Task: estimate the r2SCAN+U result for Ti2RuO6 in P-421m.
Answer: lead of the best altermagnetic order over the best other -0.4 meV per magnetic atom

Task: estimate the HSE result for Rb6As2TeSe3S4 in Cm.
Answer: calculated least direct gap 2.42 eV, density 3.36 g/cm³ and energy above competing phases 39 meV/atom

Task: estimate the GGA-PBEsol result for CoPd3S in R-3c.
Answer: net magnetic moment 0.3 μB/atom

Q: What does HSE give for Ca4Nd4Cu3Al2O16 in I4/mmm (remark: 4f levels left out)?
A: The calculated band gap is 2.4 eV.